Simulation summary

At the GGA-PBEsol level, the (100) surface of ScGeSe (P4/nmm) (9.2 Å film) shows an electronic density of states near the Fermi level (within about 0.2 eV) of 0.388 states/eV per atom.